BaTiO3 perovskite, epitaxial (001) film, -3% in-plane biaxial strain, P4mm symmetry by r2SCAN+rVV10 (remark: not checked against measurements) → average Ba bond length 2.810 Å, smallest nearest-neighbor distance around Ba 2.755 Å, Ba effective coordination number 11.6, max. Ba displacement from ideal site 0.15 Å, average Ti bond length 1.923 Å, smallest nearest-neighbor distance around Ti 1.816 Å